r2SCAN meta-GGA predicts that ordered Ga₀.₂₅Al₀.₇₅P₀.₂₅As₀.₇₅ (space group Amm2) (biaxial ε_∥ = +1.5%, (001) plane) (remark: without LO-TO splitting) has a highest phonon wavenumber at q = 0 (without LO–TO splitting) of 402 cm^-1.
Stillinger-Weber (force field) gives ordered Cd₀.₅Hg₀.₅S (space group I-42d) (biaxial ε_∥ = +1.5%, (100) plane) (remark: without LO-TO splitting) a highest phonon wavenumber at q = 0 (without LO–TO splitting) of 364 cm^-1.
r2SCAN meta-GGA gives diamond (carbon) (remark: without LO-TO splitting) a highest phonon wavenumber at q = 0 (without LO–TO splitting) of 1323 cm^-1. Experiment gives it a highest zone-centre phonon of 1332 cm⁻¹ (diamond, single crystal, Raman).
EAM (force field) predicts that Cu₃Ag₃Al₂ (space group P-62m) (remark: without LO-TO splitting) has a highest phonon wavenumber at q = 0 (without LO–TO splitting) of 274 cm^-1.
SevenNet-l3i5 (machine-learned potential) gives Ti₅Mo (space group P-1) (remark: without LO-TO splitting) a highest phonon wavenumber at q = 0 (without LO–TO splitting) of 205 cm^-1.
r2SCAN meta-GGA predicts that TiV₂Rh₉ (space group P-3m1) (remark: without LO-TO splitting) has a highest phonon wavenumber at q = 0 (without LO–TO splitting) of 274 cm^-1.
HSE06 hybrid DFT gives ordered Cs₀.₅Rb₀.₅VN₂ (space group F-43m) (+2% uniaxial strain parallel to [110]) (remark: without LO-TO splitting) a highest phonon wavenumber at q = 0 (without LO–TO splitting) of 1082 cm^-1.
r2SCAN meta-GGA predicts that BaMg₃La₂ (space group P4/mmm) (-4.5% uniaxial strain parallel to [110]) (remark: without LO-TO splitting) has a highest phonon wavenumber at q = 0 (without LO–TO splitting) of 216 cm^-1.
MACE-MPA-0 (machine-learned potential) gives B19 MoIr (biaxial ε_∥ = -2%, (001) plane) (remark: without LO-TO splitting) a highest phonon wavenumber at q = 0 (without LO–TO splitting) of 231 cm^-1.
DFT (PBEsol) gives Sc₃CoAl₃Ge₂ (space group P-62m) (remark: without LO-TO splitting) a highest phonon wavenumber at q = 0 (without LO–TO splitting) of 387 cm^-1.
DFT (PBEsol) predicts that Ir₅Al₄Ge (space group P4/mmm) (+2% uniaxial strain parallel to [110]) (remark: doubtful: the k-mesh, or the interpolation on it, may be too coarse; without LO-TO splitting) has a highest phonon wavenumber at q = 0 (without LO–TO splitting) of 432 cm^-1.
HSE06 hybrid DFT predicts that ScInCdSe3 (space group Cmcm) (remark: doubtful: this method may have relaxed the cell to another structure than the given one; without LO-TO splitting) has a highest phonon wavenumber at q = 0 (without LO–TO splitting) of 260 cm^-1.
DFT (PBEsol) predicts that Li5AgCu4 (space group Cmmm) (-2.25% uniaxial strain along [100]) (remark: without LO-TO splitting) has a highest phonon wavenumber at q = 0 (without LO–TO splitting) of 456 cm^-1.
DFT (PBEsol) predicts that LaCuAs (space group P-6m2) (remark: without LO-TO splitting) has a highest phonon wavenumber at q = 0 (without LO–TO splitting) of 240 cm^-1.
DFT (PBEsol) predicts that Sn₄Ge₇Pb (space group P3m1) (remark: without LO-TO splitting) has a highest phonon wavenumber at q = 0 (without LO–TO splitting) of 250 cm^-1.
vdW-DF-cx gives B1 cadmium selenide (remark: without LO-TO splitting) a highest phonon wavenumber at q = 0 (without LO–TO splitting) of 104 cm^-1. In the lab, CdSe (phase not stated) shows a zone-centre TO phonon of 20.9 meV, or 169 cm⁻¹ (mode labelled Gamma15).